Computed values

1. Al(N(CH3)2)(acac) adsorbed on Al-terminated θ-CuAl2(001), acac: acetylacetonate: RPBE//rev-vdW-DF2 (remark: the same calculation in rev-vdW-DF2 missed its lab check) formation energy referenced to solid Al and gas-phase CH4, H2O, NH3 and H2 6.24 eV
2. one extra H2O molecule (intact or dissociated into two OH groups) in a-InGaZnO4 (cooling rate 270 K/ps), at a site beside a void where it rests at charge 0 as two hydroxyls, with O bonded to Zn at 2.00 Å, Zn at 2.06 Å, Ga at 2.11 Å, and O bonded to Zn at 2.06 Å, In at 2.11 Å, Fermi level at the conduction band minimum, against water vapour: DD-PBE0 (remark: a learned potential made the glass; not checked against measurements, and a related check on crystals missed; without dispersion; one site in one model) formation energy of the defect in the 0 charge state -1.15 eV
3. atomic Al adsorbed on Al/Sc-terminated Al3Sc(111) precovered with 9.5 C per nm², periodic surface cell of 1.16 square nanometres: rev-vdW-DF2 (remark: this method missed its lab check on clean surfaces; the surface itself rearranges; the layer rearranges into a lower form than its reference; may include a further rebuilding of the surface) formation energy, Al(s) reference 0.15 eV, change in E_ads with respect to the pristine surface (positive = less strongly bound) 0.10 eV
4. Mo(CH3C(CH2)(CH3)N) adsorbed on Mo/N-terminated β-Mo2N(001): rev-vdW-DF2 (remark: this method missed its lab check) reaction energy to form it from solid molybdenum and gaseous CH4, NH3 and H2 3.59 eV
5. C(CH3)N(CH3)SiHN(CH3) ring adsorbed on Ir(111): RPBE//rev-vdW-DF2 (remark: the same calculation in rev-vdW-DF2 missed its lab check) energy of formation from CH4(g), NH3(g), SiH4(g) and H2(g) 3.77 eV
6. CH2C adsorbed on the Si-terminated (112) surface of tetragonal MoSi2: optB88-vdW//rev-vdW-DF2 (remark: the same calculation in rev-vdW-DF2 missed its lab check; the surface itself rearranges) E_f (vs. CH4(g), H2(g)) 2.02 eV
7. Cl_i defect in amorphous In-Ga-Zn oxide, cation ratio In:Ga:Zn = 2:1:1, vs. ½Cl2, Fermi level set to the CB edge, relaxed site structure for q = -1: twofold-coordinated chloride, r(Cl–In) = 2.42 Å and r(Cl–Ga) = 2.61 Å: HSE06 (relaxed in HSE06) (remark: a learned potential made the glass; not checked against measurements; one site in one model) formation energy of the defect in the -1 charge state -0.84 eV
8. PH on the Al/Rh-terminated (110) surface of RhAl: optB88-vdW//rev-vdW-DF2 (remark: the same calculation in rev-vdW-DF2 missed its lab check) E_f (vs. PH3(g), H2(g)) -1.10 eV
9. CHC(O)CF(O)O adsorbed on the Cu(111) surface: rev-vdW-DF2 (remark: this method missed its lab check) energy of formation from CH4(g), H2O(g), HF(g) and H2(g) 6.86 eV
10. CH3C(C)N adsorbed on the Mo(321) surface: RPBE//rev-vdW-DF2 (remark: the same calculation in rev-vdW-DF2 missed its lab check) formation energy (gas-phase references: CH4, NH3, H2) 2.79 eV
11. adsorbed Al(N(CH3)3) fragment on the mixed Al–Ni-terminated (110) facet of NiAl: optB88-vdW//rev-vdW-DF2 (remark: the same calculation in rev-vdW-DF2 missed its lab check) reaction energy to form it from solid aluminum and gaseous CH4, NH3 and H2 1.33 eV
12. O-vacancy defect near the interface of an amorphous HfO2 film on amorphous InGaZn4O7, 0.9 Å from interface 2 in a-InGaZn4O7, coordinated by 1 Hf, 1 In and 2 Zn, EF at the a-InGaZn4O7 VBM, chemical potential referenced to O2 molecules: r2SCAN meta-GGA (remark: one site in one model; a nearby site is lower; a lower state of another sort isn't counted; not converged with the cell's size; a lower structure may be missing; not checked against measurements) formation energy, charge state +2 2.35 eV